Simulation summary

## anatase (TiO₂), N replacing O adjacent to N replacing O, charge -1, spin 1/2, about C1 symmetry, nucleus: Ti with 2 N at 1.87 to 1.96 Å and 4 O at 1.96 to 2.04 Å, 1.96 Å from the atom with the most spin
DD-PBE0 on HSE06 geometries results
remark: this charge is never the stable one
A_iso(⁴⁷Ti): 2.78 MHz
dipolar hyperfine constant T for ⁴⁷Ti (A∥ = a_iso + 2T): -0.34 MHz
CQ(⁴⁷Ti): 25.5 MHz
N↑ − N↓ in the atom's Voronoi cell: -0.045 electrons

## antiferrodistortive TiSrO₃, Co replacing Ti, charge -1, spin 2, about C1 symmetry, nucleus: Ti with 6 O at 1.84 to 2.04 Å, 3.87 Å from the atom with the most spin, mean of 3 alike
HSE06 results
remark: hardly checked against measurements for such a metal; the ground state is unsure; some of the distortion may be the host's own
A_iso(⁴⁷Ti): -1.65 MHz
dipolar hyperfine constant T for ⁴⁷Ti (A∥ = a_iso + 2T): -0.27 MHz